Simulation summary

With HSE06, we obtain for BrClK (space group C2/m) a calculated smallest direct band-gap energy Eg,dir of 3.60 eV and a calculated band gap with SOC of 3.53 eV.

With HSE06, we obtain for Br₆InMgSc (space group P312) a calculated smallest direct band-gap energy Eg,dir of 3.12 eV and a calculated band gap with SOC of 3.02 eV.

Calculations on AmBr2F (space group Cm) with HSE06 yield a calculated smallest direct band-gap energy Eg,dir of 2.52 eV.

With GW (G0W0 from r2SCAN), we obtain for SrLa2O4 (space group Fd-3m) a calculated smallest direct band-gap energy Eg,dir of 5.54 eV, a Z factor at the valence band edge of 0.76, a quasiparticle weight at the conduction band minimum of 0.84, a calculated band gap with SOC of 5.51 eV and a calculated minimum direct band gap with spin-orbit coupling of 5.51 eV.

Calculations on Br₂F₃Pu₂ (space group C2/m) with HSE06 yield a calculated smallest direct band-gap energy Eg,dir of 1.54 eV.

Calculations on AgCuF₆Ge (space group P3̄1c) with HSE06 yield a calculated smallest direct band-gap energy Eg,dir of 1.90 eV, a calculated band gap with SOC of 1.84 eV and a calculated minimum direct band gap with spin-orbit coupling of 1.84 eV.

Calculations on As₂Fe₂NSr₂ (space group C2/m) with r²SCAN yield a calculated smallest direct band-gap energy Eg,dir of 0.62 eV.

Calculations on LaReCdH6 (space group F-43m) with r²SCAN yield a calculated smallest direct band-gap energy Eg,dir of 2.35 eV and a calculated band gap with SOC of 1.85 eV.

With HSE06, we obtain for Au₂O₄Zn (space group I4₁/a) a calculated smallest direct band-gap energy Eg,dir of 2.82 eV, a calculated band gap with SOC of 2.74 eV and a calculated minimum direct band gap with spin-orbit coupling of 2.79 eV.

With HSE06, we obtain for Br₂Cl₆Tl₃W (space group P1̄) a calculated smallest direct band-gap energy Eg,dir of 0.88 eV.

With HSE06, we obtain for CsBaNiCl6 (space group I-4m2) a calculated smallest direct band-gap energy Eg,dir of 0.88 eV.

With GW (G0W0 from r2SCAN), we obtain for LiNbO3-type ZnSnO3 (space group R3c) a calculated smallest direct band-gap energy Eg,dir of 3.57 eV, a Z factor at the valence band edge of 0.77, a quasiparticle weight at the conduction band minimum of 0.83, a calculated band gap with SOC of 3.56 eV and a calculated minimum direct band gap with spin-orbit coupling of 3.56 eV. Measurements on it find a band gap of 3.4 eV.

Calculations on InLa₃S₆ (space group P2₁2₁2) with HSE06 yield a calculated smallest direct band-gap energy Eg,dir of 1.82 eV and a calculated band gap with SOC of 1.80 eV.

With HSE06, we obtain for Cl₄EuRa (space group P4/mmm) a calculated smallest direct band-gap energy Eg,dir of 3.55 eV and a calculated band gap with SOC of 3.21 eV.

With HSE06, we obtain for K3Bi2NpS6 (space group C2/m) a calculated smallest direct band-gap energy Eg,dir of 2.16 eV.

With HSE06, we obtain for zeolite Li-A(BW) (LiAlSiO₄·H₂O) a calculated smallest direct band-gap energy Eg,dir of 6.76 eV and a calculated band gap with SOC of 6.69 eV.

Calculations on Bi₂KNa₂Rb₃ (space group P3m1) with HSE06 yield a calculated smallest direct band-gap energy Eg,dir of 0.38 eV and a calculated band gap with SOC of 0.00 eV.

With HSE06, we obtain for B₃F₁₂La (space group P6₃/m) a calculated smallest direct band-gap energy Eg,dir of 9.29 eV and a calculated band gap with SOC of 9.20 eV.

With HSE06, we obtain for ErNdSe₃ (space group Cmcm) (remark: 4f levels left out) a calculated smallest direct band-gap energy Eg,dir of 1.56 eV.

Calculations on MgGaRhO4 (space group Imma) with HSE06 yield a calculated smallest direct band-gap energy Eg,dir of 2.58 eV and a calculated band gap with SOC of 2.59 eV.

With HSE06, we obtain for Ca₂Cl₈HgPb (space group P2/m) a calculated smallest direct band-gap energy Eg,dir of 4.10 eV, a calculated band gap with SOC of 3.71 eV and a calculated minimum direct band gap with spin-orbit coupling of 4.07 eV.

Calculations on O₂RbTl (space group R3̄m) with HSE06 yield a calculated smallest direct band-gap energy Eg,dir of 2.16 eV, a calculated band gap with SOC of 2.02 eV and a calculated minimum direct band gap with spin-orbit coupling of 2.12 eV.

With HSE06, we obtain for F₆OSn₄ (space group P2₁2₁2₁) a calculated smallest direct band-gap energy Eg,dir of 4.41 eV, a calculated band gap with SOC of 3.93 eV and a calculated minimum direct band gap with spin-orbit coupling of 4.38 eV.

With HSE06, we obtain for Ag₂O₄Te (space group Pbam) a calculated smallest direct band-gap energy Eg,dir of 0.95 eV, a calculated band gap with SOC of 0.89 eV and a calculated minimum direct band gap with spin-orbit coupling of 0.94 eV.

Calculations on Tl4Ag6S5 (space group P31m) with r2SCAN+rVV10 yield a calculated smallest direct band-gap energy Eg,dir of 0.92 eV and a calculated band gap with SOC of 0.43 eV.

With r²SCAN, we obtain for F₄K₂Sn (space group Fdd2) a calculated smallest direct band-gap energy Eg,dir of 4.22 eV and a calculated band gap with SOC of 3.74 eV.

Calculations on Cu₂HO₅V (space group P2₁2₁2₁) with HSE06 yield a calculated smallest direct band-gap energy Eg,dir of 3.33 eV.

Calculations on Co₂O₈PaTh (space group I4̄m2) with r2SCAN+U yield a calculated smallest direct band-gap energy Eg,dir of 1.11 eV and a calculated band gap with SOC of 0.96 eV.

With HSE06, we obtain for As₂Au₃KRb₂ (space group R3̄m) a calculated smallest direct band-gap energy Eg,dir of 1.85 eV, a calculated band gap with SOC of 1.59 eV and a calculated minimum direct band gap with spin-orbit coupling of 1.60 eV.

Calculations on Cs₂I₄KRb (space group P2/m) with r2SCAN+rVV10 yield a calculated smallest direct band-gap energy Eg,dir of 4.41 eV and a calculated band gap with SOC of 4.11 eV.

With r²SCAN, we obtain for AlNbO₄ (space group C2/m) a calculated smallest direct band-gap energy Eg,dir of 3.59 eV.

Calculations on Sr2Cu3O4Br2 (space group I4/mmm) with HSE06 yield a calculated smallest direct band-gap energy Eg,dir of 3.51 eV.